First-principles data

crystal  symmetry  functional  result
CaBe2Sb2 (calcium beryllium antimonide)  P-3m1, No. 164  r2SCAN+rVV10  formation energy from the elements -0.40 eV atom⁻¹
LiNbO3-type ReLiO3  -  r²SCAN  largest atomic magnetic moment 0.59 μ_B; volume magnetization μ_0M 0.00 T; absolute value of the spin polarization at E_F 0.00 %; FM stabilisation energy against the most favourable competing order -41 meV per magnetic atom